DFT results

- cubic BaThO$_3$: r²SCAN DOS effective mass of electrons m$_{de}$ 0.95 m_0, valence-band DOS effective mass 3.33 m_0, smallest vertical gap to the next band up among states near the conduction band edge 0.00 eV, minimum directional electron effective mass 0.62 m_0, maximum directional electron effective mass 0.62 m_0, energy separation between the CBM and the opposite-spin conduction band edge 0.00 eV
- ordered Cd$_{0.125}$Zn$_{0.875}$Se (F$\bar{4}$3m): a calculation of effective masses (r2SCAN on HSE06's structure, without spin-orbit coupling) DOS effective mass of electrons m$_{de}$ 0.12 m_0, valence-band DOS effective mass 2.18 m_0, ⟨m$_h$*⟩ 0.72 m_0, smallest vertical gap to the next band up among states near the conduction band edge 1.21 eV, minimum directional electron effective mass 0.13 m_0, maximum directional electron effective mass 0.13 m_0
- cadmium beryllium telluride CdBe$_2$Te$_3$ (Fdd2): r2SCAN+rVV10 DOS effective mass of electrons m$_{de}$ 0.66 m_0, valence-band DOS effective mass 0.83 m_0, smallest vertical gap to the next band up among states near the conduction band edge 0.16 eV, minimum directional electron effective mass 0.28 m_0, maximum directional electron effective mass 2.39 m_0, energy separation between the CBM and the opposite-spin conduction band edge 0.00 eV
- rhombohedral BaTiO$_3$: r2SCAN+rVV10 DOS effective mass of electrons m$_{de}$ 3.19 m_0, valence-band DOS effective mass 5.50 m_0, smallest vertical gap to the next band up among states near the conduction band edge 0.00 eV, minimum directional electron effective mass 1.26 m_0, maximum directional electron effective mass 1.55 m_0, energy separation between the CBM and the opposite-spin conduction band edge 0.00 eV; vs measured: BaTiO3 (P4mm): electron mass 6.5 m_e
- lithium rhenium nitride Li$_5$ReN$_4$ (Pmmn): r²SCAN DOS effective mass of electrons m$_{de}$ 2.09 m_0, valence-band DOS effective mass 2.79 m_0, smallest vertical gap to the next band up among states near the conduction band edge 0.28 eV, minimum directional electron effective mass 1.44 m_0, maximum directional electron effective mass 3.39 m_0, energy separation between the CBM and the opposite-spin conduction band edge 0.00 eV
- InAlO3 (P63/mmc): r2SCAN, without spin-orbit coupling, at 300 K DOS effective mass of electrons m$_{de}$ 0.30 m_0, valence-band DOS effective mass 6.23 m_0
- BiO2 (C2/c): r²SCAN DOS effective mass of electrons m$_{de}$ 1.08 m_0, valence-band DOS effective mass 6.82 m_0, r²SCAN mean hole effective mass m$_h$* 2.41 m_0, smallest vertical gap to the next band up among states near the conduction band edge 0.87 eV, minimum directional electron effective mass 0.42 m_0, maximum directional electron effective mass 1.17 m_0
- Ca2HfO4 (Pbam): a calculation of effective masses (r2SCAN on HSE06's structure, without spin-orbit coupling) DOS effective mass of electrons m$_{de}$ 0.75 m_0, valence-band DOS effective mass 3.53 m_0, ⟨m$_h$*⟩ 2.79 m_0, smallest vertical gap to the next band up among states near the conduction band edge 0.32 eV, minimum directional electron effective mass 0.46 m_0, maximum directional electron effective mass 1.22 m_0
- zinc beryllium oxide ZnBeO$_2$ (Pna2$_1$): r2SCAN+rVV10 DOS effective mass of electrons m$_{de}$ 0.39 m_0, valence-band DOS effective mass 2.99 m_0, smallest vertical gap to the next band up among states near the conduction band edge 3.40 eV, minimum directional electron effective mass 0.37 m_0, maximum directional electron effective mass 0.43 m_0, energy separation between the CBM and the opposite-spin conduction band edge 0.00 eV
- calcium zinc oxide Ca$_4$ZnO$_5$ (I4): r2SCAN+rVV10 DOS effective mass of electrons m$_{de}$ 0.44 m_0, valence-band DOS effective mass 14.33 m_0, smallest vertical gap to the next band up among states near the conduction band edge 1.94 eV, minimum directional electron effective mass 0.44 m_0, maximum directional electron effective mass 0.46 m_0, energy separation between the CBM and the opposite-spin conduction band edge 0.00 eV
- InSiS$_3$ (P$\bar{3}$1m): r²SCAN DOS effective mass of electrons m$_{de}$ 0.26 m_0, valence-band DOS effective mass 5.24 m_0, smallest vertical gap to the next band up among states near the conduction band edge 0.80 eV, minimum directional electron effective mass 0.24 m_0, maximum directional electron effective mass 0.31 m_0, energy separation between the CBM and the opposite-spin conduction band edge 0.00 eV
- ordered MgSn$_{0.5}$Ge$_{0.5}$P$_2$ (I$\bar{4}$): r2SCAN+rVV10 DOS effective mass of electrons m$_{de}$ 1.37 m_0, valence-band DOS effective mass 0.72 m_0, smallest vertical gap to the next band up among states near the conduction band edge 0.08 eV, minimum directional electron effective mass 0.45 m_0, maximum directional electron effective mass 0.62 m_0, energy separation between the CBM and the opposite-spin conduction band edge 0.00 eV
- bismuth tungsten oxide Bi$_3$WO$_7$ (C2): r2SCAN+rVV10 DOS effective mass of electrons m$_{de}$ 1.41 m_0, valence-band DOS effective mass 2.78 m_0, smallest vertical gap to the next band up among states near the conduction band edge 0.03 eV, minimum directional electron effective mass 0.97 m_0, maximum directional electron effective mass 2.31 m_0, energy separation between the CBM and the opposite-spin conduction band edge 0.00 eV
- strontium gallium oxide Sr$_3$Ga$_2$O$_6$ (P2$_1$): r2SCAN+rVV10 DOS effective mass of electrons m$_{de}$ 0.40 m_0, valence-band DOS effective mass 11.80 m_0, smallest vertical gap to the next band up among states near the conduction band edge 1.44 eV, minimum directional electron effective mass 0.39 m_0, maximum directional electron effective mass 0.43 m_0, energy separation between the CBM and the opposite-spin conduction band edge 0.00 eV
- Cu2ZnSnS4 (I-42m): r2SCAN+rVV10 DOS effective mass of electrons m$_{de}$ 0.11 m_0, valence-band DOS effective mass 1.53 m_0, smallest vertical gap to the next band up among states near the conduction band edge 1.62 eV, minimum directional electron effective mass 0.13 m_0, maximum directional electron effective mass 0.14 m_0, energy separation between the CBM and the opposite-spin conduction band edge 0.00 eV
- In$_2$(CN$_2$)$_3$ (R$\bar{3}$c): r²SCAN DOS effective mass of electrons m$_{de}$ 0.93 m_0, valence-band DOS effective mass 7.18 m_0, smallest vertical gap to the next band up among states near the conduction band edge 1.15 eV, minimum directional electron effective mass 0.45 m_0, maximum directional electron effective mass 1.40 m_0, energy separation between the CBM and the opposite-spin conduction band edge 0.00 eV
- strontium zinc arsenide SrZn$_2$As$_2$ (P$\bar{3}$m1): r2SCAN+rVV10 DOS effective mass of electrons m$_{de}$ 0.55 m_0, valence-band DOS effective mass 0.64 m_0, smallest vertical gap to the next band up among states near the conduction band edge 0.57 eV, minimum directional electron effective mass 0.11 m_0, maximum directional electron effective mass 16.15 m_0, energy separation between the CBM and the opposite-spin conduction band edge 0.00 eV
- Ba$_2$SiS$_4$ (Pnma): r²SCAN DOS effective mass of electrons m$_{de}$ 1.38 m_0, valence-band DOS effective mass 3.93 m_0, smallest vertical gap to the next band up among states near the conduction band edge 0.02 eV, minimum directional electron effective mass 0.41 m_0, maximum directional electron effective mass 3.02 m_0, energy separation between the CBM and the opposite-spin conduction band edge 0.00 eV
- Al$_2$Si$_2$O$_7$ (C2/c): r2SCAN+rVV10 DOS effective mass of electrons m$_{de}$ 0.44 m_0, valence-band DOS effective mass 5.85 m_0, smallest vertical gap to the next band up among states near the conduction band edge 2.11 eV, minimum directional electron effective mass 0.44 m_0, maximum directional electron effective mass 0.45 m_0, energy separation between the CBM and the opposite-spin conduction band edge 0.00 eV
- ordered MgGe$_{0.5}$Si$_{0.5}$N$_2$ (Pmn2$_1$): a calculation of effective masses (r2SCAN on HSE06's structure, without spin-orbit coupling) DOS effective mass of electrons m$_{de}$ 0.32 m_0, valence-band DOS effective mass 4.53 m_0, ⟨m$_h$*⟩ 1.61 m_0, smallest vertical gap to the next band up among states near the conduction band edge 1.63 eV, minimum directional electron effective mass 0.23 m_0, maximum directional electron effective mass 0.40 m_0
- K$_2$MgSiO$_4$ (Pca2$_1$): a calculation of effective masses (r2SCAN on HSE06's structure, without spin-orbit coupling) DOS effective mass of electrons m$_{de}$ 0.46 m_0, valence-band DOS effective mass 12.61 m_0, ⟨m$_h$*⟩ 11.63 m_0, smallest vertical gap to the next band up among states near the conduction band edge 0.60 eV, minimum directional electron effective mass 0.46 m_0, maximum directional electron effective mass 0.46 m_0
- MgCdZn2S4 (I-4): r2SCAN+rVV10 DOS effective mass of electrons m$_{de}$ 0.21 m_0, valence-band DOS effective mass 2.28 m_0, smallest vertical gap to the next band up among states near the conduction band edge 1.11 eV, minimum directional electron effective mass 0.22 m_0, maximum directional electron effective mass 0.23 m_0, energy separation between the CBM and the opposite-spin conduction band edge 0.00 eV
- BeO (Pm-3n): r2SCAN+rVV10 DOS effective mass of electrons m$_{de}$ 0.53 m_0, valence-band DOS effective mass 7.34 m_0, smallest vertical gap to the next band up among states near the conduction band edge 2.25 eV, minimum directional electron effective mass 0.54 m_0, maximum directional electron effective mass 0.54 m_0, energy separation between the CBM and the opposite-spin conduction band edge 0.00 eV
- barium cadmium sulfide Ba$_2$CdS$_3$ (Pnma): r2SCAN+rVV10 DOS effective mass of electrons m$_{de}$ 0.57 m_0, valence-band DOS effective mass 1.73 m_0, smallest vertical gap to the next band up among states near the conduction band edge 0.02 eV, minimum directional electron effective mass 0.35 m_0, maximum directional electron effective mass 0.92 m_0, energy separation between the CBM and the opposite-spin conduction band edge 0.00 eV